Simulation summary

r2SCAN gives an In atom (bonded to 5 O; 2.63 Å from the defect) at an O vacancy holding one H (charge -1; as H on metal; the missing O was bonded to 4 In; nearest metals In at 2.2 Å, In at 2.4 Å, In at 2.5 Å, In at 2.6 Å and In at 2.6 Å) in amorphous phase of In-Ga-Zn-O with 10:1:1 cation stoichiometry (remark: such values missed their lab check, which had only other elements; a learned potential made the glass; it may ionize in a larger cell; metals trap two of the electrons, and in HSE06 such forms are almost never as stable as charge +1) an indium-115 quadrupolar coupling C_Q of -368 MHz and a quadrupolar asymmetry of 0.54.
r2SCAN predicts that an excess Pd atom in non-crystalline TaN (largest interstitial voids as initial sites, relaxed, arithmetic mean over sites) (remark: this method missed its lab check; a learned potential made the glass; the glass settled further at some sites; single hops understate the barrier to diffusion) has an energy barrier of the most facile single hop of 1.98 eV and a transition-state solution energy for the easiest hop, relative to bulk palladium of 2.48 eV.
LDA on r²SCAN geometries gives shear displacement of 1/2[1-10] across the (111) slip plane in cubic NiSi2 [#225] (interplanar spacing at the slip plane 1.58 Å, 2% biaxial tensile strain in the slip plane) (remark: not checked against measurements) a γ_usf, relaxed parallel as well as perpendicular to the slip plane of 879 mJ/m².
vdW-DF2 gives AlHMe2 adsorbed on bare W(110) (coverage 0.88 × 10¹⁴ cm⁻², molecular state) (remark: the same calculation in r2SCAN+rVV10 missed its lab check; counts from the monomer, though the vapour can be largely dimers; at best metastable, as a reacted form is lower in r2SCAN+rVV10) an Ead (negative values indicate attraction to the surface) of -1.73 eV.